Calculated properties

* zinc-blende GaAs (space group F-43m), Ga on As's site next to N on As's site, charge 0, spin 1, about Cs symmetry, nucleus: As with 4 Ga at 2.45 to 2.52 Å, 3.91 Å from the atom with the most spin, mean of 2 alike: DD-PBE0 on HSE06 geometries (remark: the ground state is unsure) quadrupole coupling constant e²qQ/h of ⁷⁵As 27.6 MHz, local spin population from Voronoi analysis 0.058 electrons